{"formula": "Ge-doped (10-12)[1-210] symmetric tilt GB in hcp Ru", "case": "Ru substitutional site, 1.3 Å off the boundary plane, 1 solute/0.69 nm²", "xc": "r2SCAN", "remark": "this method missed its lab check", "segregation energy relative to a substitutional site in bulk Ru (negative = favorable segregation) [eV]": -0.21}